{"formula": "O_i near the a-SiO2/a-InGaZnO4 interface", "case": "1.2 Å into the amorphous InGaZnO4 from interface 1, bonded to 1 In + 1 O at charge +2, bonded to 2 Ga + 1 In at charge -2", "xc": "HISS", "remark": "one site in one model; a metastable level in HSE06; not converged with the cell's size; the same calculation in HSE06 missed its lab check", "transition level above valence band of amorphous InGaZnO4 (-1/-2) [eV]": 1.93}